| Crystal | Symmetry | Theory | Result |
|---|---|---|---|
| C8H12N6O7 | P2_1, no. 4 | r²SCAN+rVV10 | volume 9.2 Å³ per atom |
| CaOs4Si2 | Cmmm | r2SCAN | nearest neighbours (Si–Si) 2.43 Å; nearest neighbours (Os–Si) 2.46 Å; nearest neighbours (Ca–Si) 3.05 Å |
| layered double perovskite Cs4CuSb2Cl12 | - | r²SCAN+rVV10 | hole mass (along b) 0.57 m_e; hole mass (at 9° from a) 1.5 m_e; hole mass (at 9° from the normal to the ab plane) 3.9 m_e |
| Pd8BBi2 | C2/m, no. 12 | r2SCAN | states at the Fermi level 0.38 per eV per atom |
| LaZnNiFeO6 | Cm | r²SCAN+U | net magnetic moment 0.50 μB per atom |
| Ti4FeRh3 | P4/mmm | r2SCAN | formation energy -0.67 eV per atom |
| KBaUO4 | I4mm | r²SCAN+U | net magnetic moment 0.00 μB per atom |
| HfZrP2S2 | Imm2, no. 44 | r2SCAN | colour CIELAB (L*) 67; colour CIELAB (a*) -2; colour CIELAB (b*) -7; colour CIELAB (C*) 7 |
| BaHfBi2 | R-3m, no. 166 | HSE06 | calculated band gap with spin-orbit coupling 0.00 eV |
| La4N2SeS2 | C2/m | r²SCAN+rVV10 | field gradient Vzz (S) -1.95 ×10²¹ V/m²; field gradient's asymmetry (S) 0.46; quadrupole coupling size (S) 3.27 MHz; highest NQR line (S) 1.69 MHz |
| Ti2V2Zn | I4/mmm, no. 139 | r2SCAN | reflectance (450 nm) 52 %; reflectance (550 nm) 52 %; reflectance (633 nm) 52 %; reflectance (650 nm) 52 % |
| Y3Fe2 | P4/mbm | r2SCAN | resistivity times mean free path along worst axis 28.3 ×10⁻¹⁶ Ω m²; spin polarisation of current 4 % |